DFT results

| formula | symmetry | theory | DOS near E_F (about ±0.2 eV) [states/eV per atom] | Fermi velocity averaged over the Fermi surface [10⁵ m/s] | elastic constant C44 [GPa] |
|---|---|---|---|---|---|
| W3Ni | Pm-3m | DFT-PBEsol | 0.768 | 5.436 | 162.7 |